Task: estimate the Meep, on r²SCAN+U with the gap of HSE06 result for Ni2AlO2(BO3) (Pbam).
Answer: extinction ratio of the wire-grid polarizer at 193 nm 11.0 dB and WGP transmittance T at λ = 193 nm 53 %

Task: estimate the Meep, on r²SCAN result for Y3ZrF (Pm-3m).
Answer: extinction ratio of the wire-grid polarizer at 193 nm 3.0 dB and WGP transmittance T at λ = 193 nm 17 %

Q: What does Meep, on r²SCAN give for Ho2Ir2Zn (Immm)?
A: The extinction ratio of the wire-grid polarizer at 193 nm is 19.9 dB and the WGP transmittance T at λ = 193 nm is 28 %.

Task: estimate the an index that was given by hand result for AuGe4 (Ccce) (gap: HSE06, wavelength: 193, period: 100, width: 30, height: 150) (remark: with an index that was given by hand).
Answer: extinction ratio of the wire-grid polarizer at 193 nm 11.3 dB, WGP transmittance T at λ = 193 nm 28 %, refractive index n of the film at 193 nm 0.95 and thin-film extinction coefficient (k) at λ = 193 nm 2.09

Q: What does Meep, on r²SCAN with the gap of HSE06 give for GaGeO3 (P-31m)?
A: The extinction ratio of the wire-grid polarizer at 193 nm is 12.2 dB and the WGP transmittance T at λ = 193 nm is 50 %.

Task: estimate the Meep, on r²SCAN result for A15 niobium-three-tin.
Answer: extinction ratio of the wire-grid polarizer at 193 nm 22.1 dB and WGP transmittance T at λ = 193 nm 32 %

Task: estimate the Meep, on r²SCAN result for Ag3Pb (I4/mmm).
Answer: extinction ratio of the wire-grid polarizer at 193 nm 7.6 dB and WGP transmittance T at λ = 193 nm 21 %

Task: estimate the Meep, on r²SCAN result for Th3SiBi2 (Fddd) (gap: HSE06, wavelength: 193, period: 100, width: 30, height: 150).
Answer: extinction ratio of the wire-grid polarizer at 193 nm 15.5 dB and WGP transmittance T at λ = 193 nm 34 %